DFT results

Compound	Symmetry	Case	Functional	Remark	Result
AuHSe	P-1, no. 2	-	rev-vdW-DF2	doubtful	c 9.705 Å
NiPt6In	P4/mmm, no. 123	+1% (100) biaxial strain	r2SCAN meta-GGA	-	c 7.927 Å; D_calc 18.20 g/cm³; average distance from each atom to its closest neighbor 2.725 Å; shortest In–X distance (X in the first shell) 2.782 Å; longest center-to-vertex distance in the In coordination polyhedron 2.872 Å; εzz (z normal to the (100) plane) -1.367 %